Computed values

Compound  Symmetry  Case  experiment  Method  Result
Ge4Te3Se  R3m  -  -  HSEsol  magnetic moment 0.00 μB per atom
monoclinic TiSnWO₇  P2₁/c, monoclinic  -  -  r²SCAN+rVV10  magnetic moment 0.00 μB per atom
tetragonal Ni₂W(CN)₈  I4/mcm, tetragonal  -  -  r²SCAN  bulk modulus B 37 GPa
tetragonal Fe₅Ni₃  P4/mmm, tetragonal  -  Fe0.625Ni0.375 (alloy): saturation moment per atom = 1.914 μB (2 K, mean moment, mainly fcc)  r²SCAN  magnetic moment 1.96 μB per atom
trigonal TaTeSe  P3̄m1, trigonal  -  -  r²SCAN+rVV10  ΔH_f -0.66 eV per atom
monoclinic UB₄O₈  C2/c, monoclinic  (110) surface  -  r²SCAN  surface energy per unit area 1.01 J/m^2
trigonal Li₆Hf₂TiN₆  P31m, trigonal  -  -  r²SCAN  density ρ 6.13 g/cc; cohesion energy 5.01 eV per atom
monoclinic Ca₂ErTaO₆  Pc, monoclinic  -  -  r²SCAN  density ρ 6.73 g/cc; energy relative to the most stable decomposition products 21 meV per atom
Sr7ZnMn16F48  P31m  -  -  HSE06  computed band gap E_g 4.12 eV
cubic InAl₃Sb₄  P4̄3m, cubic  -  -  HSE06+D3  average volume per atom 29.4 Å³/atom
orthorhombic Ba₂Ta₂O₇  Cmcm, orthorhombic  (010) surface  -  r²SCAN+rVV10  surface energy per unit area 0.51 J/m^2
TaNbSi4  P6222  -  -  r²SCAN+rVV10  magnetic moment 0.00 μB per atom